DFT results

r²SCAN predicts that ScTiPd6 in P4/mmm (+2% biaxial strain in the (001) plane, other dimensions held) has an energy relative to the unstrained cell of 13.17 meV/atom and a mean in-plane stress, positive in tension of 6.810 GPa.